{"compound": "diamond cubic silicon", "system": "complex of F in an interstitial position and a substitutional Zn atom, charge 0, spin 1/2, about Cs symmetry, nucleus: Si with 4 Si at 2.35 to 2.36 Å, 5.77 Å from the atom with the most spin", "method": "DD-PBE0 on HSE06 geometries", "spin-up minus spin-down electron count in the atom's Voronoi cell [electrons]": 0.016}